Computed values

An O atom (bonded to 1 In and 2 Ga; 3.44 Å from the defect) at an O vacancy holding one H (charge -1; as H on metal; the missing O was bonded to 2 In and 1 Ga; nearest metals Ga at 1.6 Å, In at 1.9 Å, In at 2.4 Å, In at 3.1 Å and Ga at 3.1 Å) in amorphous In-Ga oxide (In:Ga = 2:1) was studied in HSE06 on r2SCAN geometries (remark: such values missed their lab check; a learned potential made the glass; metals trap two of the electrons, and in HSE06 such forms are almost never as stable as charge +1), where its quadrupole coupling C_Q of ¹⁷O equals 4.88 MHz.

CF<sub>2</sub> on the bare nickel (100) surface (non-dissociative adsorption, θ = 1.04 nm⁻²) was studied in r2SCAN+rVV10 (remark: at best metastable, as a reacted form is lower in r2SCAN+rVV10), where its net Bader charge on the adsorbate equals -0.39 e, its work function change on adsorption equals 0.17 eV and its magnitude of the adsorbate's Hirshfeld spin moment equals 0.16 μB.